Simulation summary

When hexagonal Hf3NiRh2Al3 [P-62m] is calculated with r²SCAN, the volume is 16.3 Å³/atom.
We ran r2SCAN+U+rVV10 on monoclinic RbK2Cu2Cl6 [C2/m] and found that its nearest neighbours (Cu–Cl) is 2.22 Å, its nearest neighbours (K–Cl) is 3.12 Å and its nearest neighbours (Rb–Cl) is 3.31 Å.
When tetragonal LaSeS [I4/mmm] is calculated with r²SCAN, the plasma frequency is 5.07 eV, the rms Fermi velocity is 12.2 ×10⁵ m/s, the resistivity times mean free path is 24.1 ×10⁻¹⁶ Ω m², the lowest plasma frequency is 0.61 eV, the highest plasma frequency is 6.19 eV and the resistivity times mean free path along best axis is 16.3 ×10⁻¹⁶ Ω m².
We ran HSE06 on monoclinic La3Cr2AmV2O12 [P2] and found that its calculated band gap is 1.95 eV.
When Sr2Au2Ga3 [C2/m] is calculated with r²SCAN, the states at the Fermi level per eV per atom of its element (Sr 4d) is 0.34, the states at the Fermi level per eV per atom of its element (Au 5d) is 0.062, the states at the Fermi level per eV per atom of its element (Ga 4s) is 0.035 and the states at the Fermi level per eV per atom of its element (Ga 4p) is 0.35.
When orthorhombic KUO3Br [Cmcm] is calculated with r2SCAN shifted to the HSE06 gap, the onset of direct absorption at 1 per μm is 3.75 eV, the calculated onset above band gap is 0.11 eV, the onset of direct absorption at 10 per μm is 4.03 eV, the direct absorption at 589 nm is 0.00 per μm and the efficiency of an ideal solar cell 0.5 μm thick by direct absorption is 0.4 %.
We ran r²SCAN on monoclinic La2Ni2In3 [C2/m] and found that its mean Bader basin volume (La) is 24.0 Å³, its mean Bader basin volume (Ni) is 18.5 Å³ and its mean Bader basin volume (In) is 24.3 Å³.
We ran r²SCAN on RhPt3Sb4 [P2/m] and found that its bulk modulus is 141 GPa.
When La2Rh2PtSi3 [Amm2] is calculated with r²SCAN, the permittivity at 633 nm (ε1) is 1.5 and the permittivity at 633 nm (ε2) is 14.
We ran r²SCAN on orthorhombic Zr5CuAl2 [Pbam] and found that its width of hyperbolic range is 0.00 eV and its mean interband ε2 from 800 to 2500 nm is 43.
We ran r²SCAN on rhombohedral NiPd [R-3m] and found that its plasma frequency is 6.32 eV, its rms Fermi velocity is 6.46 ×10⁵ m/s, its resistivity times mean free path is 9.52 ×10⁻¹⁶ Ω m², its lowest plasma frequency is 5.38 eV, its highest plasma frequency is 6.74 eV and its resistivity times mean free path along best axis is 8.36 ×10⁻¹⁶ Ω m².
We ran r2SCAN+rVV10 on rhombohedral TlInAt2 [R-3m] and found that its electrons per atom (filled shells, In 5p) is 1.0, its band centre from the valence band top (filled shells, In 5p) is -3.47 eV, its electrons per atom (filled shells, At 6p) is 5.1 and its band centre from the valence band top (filled shells, At 6p) is -2.32 eV.